First-principles data

cubic TiMnCoGe (F-43m, #216), at 600 kelvin | r²SCAN | cubic anharmonicity of the forces at classical thermal amplitudes as a percentage of the harmonic term: 15 | four-phonon share of heat-carrying phonon scattering in per cent: 17 | wave-like tunneling share of κL in percent: 1
triclinic Gd2MoO3(SeO3)3 (P-1, #2), at 300 kelvin | r²SCAN | cubic anharmonicity of the forces at classical thermal amplitudes as a percentage of the harmonic term: 14 | four-phonon share of heat-carrying phonon scattering in per cent: 4 | wave-like tunneling share of κL in percent: 9
tetragonal lithium hexafluoroplatinate(IV) (Li2PtF6) (P42/mnm, #136), at 300 kelvin | r²SCAN | cubic anharmonicity of the forces at classical thermal amplitudes as a percentage of the harmonic term: 18 | four-phonon share of heat-carrying phonon scattering in per cent: 13 | wave-like tunneling share of κL in percent: 10
orthorhombic FeTeS (Pmn21, #31), at 600 kelvin | r²SCAN | cubic anharmonicity of the forces at classical thermal amplitudes as a percentage of the harmonic term: 16 | four-phonon share of heat-carrying phonon scattering in per cent: 5 | wave-like tunneling share of κL in percent: 1
monoclinic K2MgSn2S6 (C2/m, #12), at 300 kelvin | r2SCAN+rVV10 | cubic anharmonicity of the forces at classical thermal amplitudes as a percentage of the harmonic term: 19 | four-phonon share of heat-carrying phonon scattering in per cent: 5 | wave-like tunneling share of κL in percent: 9
monoclinic TlCuAsO4 (C2/c, #15), at 600 kelvin | r²SCAN | cubic anharmonicity of the forces at classical thermal amplitudes as a percentage of the harmonic term: 25 | four-phonon share of heat-carrying phonon scattering in per cent: 30 | wave-like tunneling share of κL in percent: 47
hexagonal lanthanum oxysulphide (P-3m1, #164), at 600 kelvin | r²SCAN | cubic anharmonicity of the forces at classical thermal amplitudes as a percentage of the harmonic term: 20 | four-phonon share of heat-carrying phonon scattering in per cent: 8 | wave-like tunneling share of κL in percent: 4
rhombohedral Sc2TiVO6 (R3, #146), at 600 kelvin | r2SCAN+U | cubic anharmonicity of the forces at classical thermal amplitudes as a percentage of the harmonic term: 21 | four-phonon share of heat-carrying phonon scattering in per cent: 6 | wave-like tunneling share of κL in percent: 12